Computed values

NbOsTa$_{2}$W$_{6}$ (P4/mmm, No. 123), (105) facet
functional: r2SCAN
surface energy: 3.2 J/m²

Ca$_{4}$Ga$_{6}$O$_{14}$ (R3m, No. 160), (10$\bar{1}$1) facet
functional: r2SCAN
remark: may be polar
surface energy: 1.2 J/m²

BaCuGa (P6$_{3}$/mmc, No. 194), (20$\bar{2}$3) facet
functional: r2SCAN
surface energy: 0.7 J/m²

O$_{21}$PbTa$_{3}$Y$_{8}$ (C2, No. 5), (11$\bar{1}$) facet
functional: r2SCAN
remark: may be polar
surface energy: 1.2 J/m²

PbS$_{2}$Sr (P4/mmm, No. 123), (100) facet
functional: r2SCAN+rVV10
surface energy: 0.7 J/m²

Al$_{4}$Cu$_{6}$S$_{8}$Se$_{8}$Zn$_{7}$ (P1, No. 1), (100) facet
functional: r2SCAN
surface energy: 0.5 J/m²

Al$_{7}$Dy$_{3}$Os$_{4}$Zn$_{5}$ (P6$_{3}$/mmc, No. 194), (10$\bar{1}$0) facet, alternative termination
functional: r2SCAN
surface energy: 1.4 J/m²

ordered W$_{0.5}$Mo$_{0.5}$Te$_{2}$ (P$\bar{6}$m2, No. 187), (0001) facet
functional: r2SCAN+rVV10
surface energy: 0.2 J/m²

CaSe$_{4}$Y$_{2}$ (I$\bar{4}$2d, No. 122), (211) facet
functional: r2SCAN+rVV10
surface energy: 0.8 J/m²

Cd$_{4}$Hf$_{2}$La$_{3}$Mg$_{4}$O$_{24}$Ta$_{3}$ (P1, No. 1), (10$\bar{1}$) facet
functional: r2SCAN
surface energy: 1.3 J/m²

Ca2CuAlO4 (P4/mmm), (101) surface
functional: r2SCAN
surface energy: 1.1 J/m²

Li$_{3}$O$_{4}$Sb (I$\bar{4}$3m, No. 217), (100) facet
functional: r2SCAN
surface energy: 0.7 J/m²

Hf2RhPdSnAs (R3m), (11-26) surface
functional: r2SCAN
remark: may be polar
surface energy: 1.9 J/m²

CSc (Pnma, No. 62), (001) facet
functional: r2SCAN
surface energy: 2.0 J/m²

CaRh$_{3}$Si$_{2}$ (Imma, No. 74), (010) facet
functional: r2SCAN
surface energy: 1.8 J/m²

AlNiSi (R$\bar{3}$m, No. 166), (0001) facet, spin-restricted
functional: r2SCAN
surface energy: 1.4 J/m²

O$_{3}$TaTi$_{5}$ (P31m, No. 157), (11$\bar{2}$1) facet
functional: r2SCAN
surface energy: 1.8 J/m²

MnWZr (Imma, No. 74), (010) facet
functional: r2SCAN
surface energy: 2.5 J/m²

CuMgZnTe3 (C2/m), (001) surface
functional: r2SCAN+rVV10
surface energy: 0.3 J/m²

BrCuHgTe (Pmma, No. 51), (010) facet
functional: r2SCAN+rVV10
surface energy: 0.3 J/m²

CsPSn (P6$_{3}$mc, No. 186), (10$\bar{1}$1) facet
functional: r2SCAN
remark: may be polar
surface energy: 0.4 J/m²

La$_{2}$O$_{9}$Ti$_{3}$ (Cm, No. 8), (111) facet
functional: r2SCAN
surface energy: 1.1 J/m²

ordered Rb$_{0.5}$K$_{0.5}$NbO$_{3}$ (P4mm, No. 99), (001) facet
functional: r2SCAN
remark: may be polar
surface energy: 0.7 J/m²

O$_{8}$Sn$_{3}$Zr (P$\bar{4}$2$_{1}$m, No. 113), (110) facet
functional: r2SCAN
surface energy: 1.2 J/m²

O$_{4}$Tl$_{3}$V (Imm2, No. 44), (110) facet
functional: r2SCAN
surface energy: 0.3 J/m²

GePt$_{3}$ (Imma, No. 74), (110) facet
functional: r2SCAN
surface energy: 1.4 J/m²

Cu2BeGeSe4 (I-42m), (110) surface
functional: r2SCAN
surface energy: 0.5 J/m²

(CO2)(SO2F2) (Cmm2), (113) surface
functional: r2SCAN+rVV10
surface energy: 0.1 J/m²

CeK$_{2}$O$_{3}$ (C2/m, No. 12), (131) facet
functional: r2SCAN
surface energy: 0.5 J/m²

Rh5Si4 (P21/m), (20-1) surface
functional: r2SCAN
surface energy: 1.9 J/m²

N$_{3}$O$_{2}$Ti$_{8}$ (C2/m, No. 12), (221) facet
functional: r2SCAN
surface energy: 1.6 J/m²

Ga$_{2}$Zr (I4$_{1}$/amd, No. 141), (118) facet
functional: r2SCAN
surface energy: 1.4 J/m²